three-coordinate oxygen vacancy neighboring titanium in the polar HfO2 polymorph at a relative chemical potential Δμ(O) of −4.5 eV
functional: HSE06 hybrid DFT
remark: Fermi level 2 eV below the conduction edge
formation energy: 1.82 eV